Computed values

Within B3LYP-D4/C-PCM, the third transition structure along the Si–N scission pathway for the aqueous reaction of OH⁻ with silicon nitride modeled as a Si(NH₂)₃-NH₂ cluster (2 further explicit waters, etchant at 1 mol/L, associative path; at this point: Si-N breaks) is found to have a distance between the central Si and the leaving N of 2.725 Å and an imaginary frequency magnitude of 104 1/cm. Within HSE06 hybrid DFT, a substitutional O atom (OSi) in Si (net spin 1 μB at charge +1 and 0 μB at charge 0) (remark: it has rearranged away from the named sites; a lower electronic state was found; such energies were too low in their lab check) is found to have a vertical luminescence energy for conduction-band electron capture, initial defect charge +1 of 0.70 eV and a vertical photoionisation energy for hole release from charge state +1 of 0.44 eV.